When the reaction RhF6* + B* → RhF5* + BF* on Rh(111) precovered with 23.8 B per nm² (supercell area of 1.01 nm²) is calculated with harmonic transition-state theory on rev-vdW-DF2 (remark: this method missed its lab check on clean surfaces' barriers; the surface itself rearranges; the layer rearranges into a lower form than its reference; an adsorbed state may be short-lived; the layer has a lower arrangement that the search missed; the barrier may be too high, as the path starts above the reactants' lowest state; only an estimate, as no saddle converged; may be too fast, as any rise to the separated fragments isn't counted; further bonds break past the saddle), the log10(kf/s⁻¹) at 200 °C, per site at unit coverages is -6.8, the log10(kf/s⁻¹) at 300 °C, per site at unit coverages is -3.3 and the log10(kf/s⁻¹) at 400 °C, per site at unit coverages is -0.8. We ran harmonic transition-state theory on RPBE//rev-vdW-DF2 on the reaction Ir(hfac)(CO)2* → Ir(CO)2* + hfac* on Ir(211) precovered with 2.2 Si per nm² (1.82 nm² cell, hfac: hexafluoroacetylacetonate) (remark: the barrier may be too high, as the path starts above the reactants' lowest state; the saddle has no imaginary mode on a rigid slab; may be too fast, as any rise to the separated fragments isn't counted) and found that its log10 of the forward rate coefficient in s⁻¹ at 200 °C is 0.6, its log10 of the forward rate coefficient in s⁻¹ at 300 °C is 2.6, its log10 of the forward rate coefficient in s⁻¹ at 400 °C is 4.0 and its log₁₀ of the surface reaction probability per collision from the gas phase at 300 °C is -10.0. When the reaction H2* + O* → OH* + H* on Ru(10-15) precovered with 8.9 O per nm² (1.35 nm² cell) is calculated with harmonic transition-state theory on rev-vdW-DF2 (remark: this method missed its lab check on clean surfaces' barriers; the layer rearranges into a higher form than its reference, and a lower one may exist; the search may have missed a lower arrangement of the layer), the log10(kf/s⁻¹) at 200 °C, per site at unit coverages is 7.8, the log10(kf/s⁻¹) at 300 °C, per site at unit coverages is 8.5 and the log10(kf/s⁻¹) at 400 °C, per site at unit coverages is 9.0. When MoF6* → MoF5* + F* on Mo(110) already carrying 10.7 × 10¹⁴ CO/cm² (supercell area of 1.12 nm²) is calculated with harmonic transition-state theory on r2SCAN+rVV10//rev-vdW-DF2 (remark: the same calculation in rev-vdW-DF2 missed its lab check on clean surfaces' barriers; may be too fast, as any rise to the separated fragments isn't counted), the log10 of the forward rate coefficient in s⁻¹ at 200 °C is 9.4, the log10 of the forward rate coefficient in s⁻¹ at 300 °C is 9.9 and the log10 of the forward rate coefficient in s⁻¹ at 400 °C is 10.2. When the reaction CH2* → CH* + H* on Al/Ru-terminated RuAl(110) is calculated with harmonic transition-state theory on RPBE//rev-vdW-DF2, the log10 of the forward rate coefficient in s⁻¹ at 200 °C is 11.5, the log10 of the forward rate coefficient in s⁻¹ at 300 °C is 11.7, the log10 of the forward rate coefficient in s⁻¹ at 400 °C is 12.0 and the 300 °C reverse rate constant per site at unit coverages, log10(k/s⁻¹) is 5.6. When CH2N* → CH2* + N* on θ-CuAl2(101) (Al/Cu-terminated) is calculated with harmonic transition-state theory on r2SCAN+rVV10//rev-vdW-DF2 (remark: the same calculation in rev-vdW-DF2 missed its lab check on barriers), the log10 of the forward rate coefficient in s⁻¹ at 200 °C is -0.3, the log10 of the forward rate coefficient in s⁻¹ at 300 °C is 2.2 and the log10 of the forward rate coefficient in s⁻¹ at 400 °C is 3.9.